- BaSbO2Cl (No. 63), fluorine substitutional on oxygen (F_O): r2SCAN with HSE06 band edges (remark: further charges may be stable) trap level Et − Ev (-/+) 2.72 eV, trap depth Ec − Et (-/+) 1.26 eV
- BaNbSbO6 (P-31c), Sb vacancy: r2SCAN with HSE06 band edges zero-phonon line energy E_ZPL for capture of a hole by the defect with charge -1 2.23 eV, structural relaxation energy after a defect of charge -1 captures a hole 1.12 eV, mean energy of the phonons coupled to hole capture by a centre of charge -1 59 meV, Huang–Rhys factor (lower bound) for hole capture in the -1 charge state 18.8, classical hole capture barrier (q = -1) 0.28 eV, PL band maximum ħω_max for radiative capture of a VBM hole in charge state -1 1.11 eV
- (101) AgPt5Si surface (No. 123), outermost layer half a layer of Pt, subsurface Pt and Pt: r2SCAN meta-GGA work function φ 5.12 eV
- NaGaBr4 (sodium tetrabromogallate) (No. 62), (010) slab, outermost layer half a layer of Br, subsurface NaGaBr2, from the bulk band edges: r2SCAN+rVV10 valence band maximum below the vacuum level 7.64 eV
- CeHf7O16 (P-1), (11-3) surface, ending in 4 O over 4 O and 3 O, from the bulk band edges: r2SCAN meta-GGA CBM depth below vacuum 4.76 eV
- monoclinic gallium(III) oxide, pair made of a calcium substitutional on gallium and a vacancy on the gallium sublattice (Ca_Ga–V_Ga): HSE06 hybrid DFT (remark: Ca_Ga–v_Ga(+3) can rearrange into a lower defect; the host may rearrange around Ca_Ga–v_Ga(+3); Ca_Ga–v_Ga(0) can rearrange into a lower defect; Ca_Ga–v_Ga can rearrange into a lower defect) trap level Et − Ev (0/3+) 0.50 eV, trap depth Ec − Et (0/3+) 3.69 eV
- wurtzite GaN (P63mc), P on N's site next to interstitial H: r2SCAN meta-GGA trap level Et − Ev (-/+) 2.07 eV
- rock-salt MgSe (Fm-3m), Se vacancy, in the growth that favours it most: r2SCAN with HSE06 band edges (remark: further charges may be stable) energy of formation for net charge +2 with the electron chemical potential at the VBM -2.51 eV, energy of formation for net charge +1 with the electron chemical potential at the VBM -0.64 eV, energy of formation for net charge 0 with the electron chemical potential at the VBM 1.56 eV
- SnCu4P10 (No. 160), vacancy on the phosphorus sublattice (V_P), Wyckoff site 9b, x = 0.17, y = 0.83, z = 0.33, growth conditions minimizing the defect formation energy: r2SCAN with HSE06 band edges energy of defect formation with the Fermi level at the gap centre 1.64 eV
- (11-1) CuCaBaO3 surface (No. 12), outermost layer Ca, subsurface 2 O, from the bulk band edges: r2SCAN meta-GGA valence band maximum below the vacuum level 3.43 eV
- Co3(BO3)2 (Pnnm), (010) surface, ending in O over half a plane of B, 2 O and 3 Co: r2SCAN+U shift of the outer O atoms toward the vacuum, relative to the slab midplane -0.09 angstrom
- In2Ag2Se3S (No. 5), vacancy on the selenium sublattice (V_Se), 4c (0.24, 0.24, 0.24): HSE06 hybrid DFT trap level Et − Ev (0/2+) 0.33 eV, trap depth Ec − Et (0/2+) 0.83 eV